- cubic MnZnGa$_4$O$_8$ in F$\bar{4}$3m, No. 216: r2SCAN meta-GGA maximum spin magnetic moment on a single atom 4.460 μB, mixing energy relative to ZnGa$_2$O$_4$ and MnGa$_2$O$_4$ in the Fd$\bar{3}$m structure 1.298 meV atom⁻¹
- cubic magnesium germanide, Ni$_\text{Mg}$ defect, sublattice concentration 1/32: HSE06 hybrid DFT maximum spin magnetic moment on a single atom 0.997 μB
- tetragonal Rb$_5$KMo$_2$Se$_8$ in P$\bar{4}$2m, No. 111: DFT (PBEsol) maximum spin magnetic moment on a single atom 0.645 μB
- tetragonal NiAsO$_4$ in I4$_1$md, No. 109: DFT-LDA maximum spin magnetic moment on a single atom 0.702 μB
- MoMnGaC in P63mc: HISS maximum spin magnetic moment on a single atom 3.405 μB
- alpha-Sr$_2$VO$_4$(100) surface in I4/mmm, No. 139, 7.6 Å thick film: HSE12s maximum spin magnetic moment on a single atom 0.883 μB
- monoclinic CuZnP$_2$O$_7$ in C2, No. 5: BEEF-vdW maximum spin magnetic moment on a single atom 0.654 μB
- triclinic Cu$_3$Nb$_2$O$_8$(010) surface in P$\bar{1}$, No. 2, 4.8 Å thick film: DFT (PBEsol) (remark: not the ground state) maximum spin magnetic moment on a single atom 0.594 μB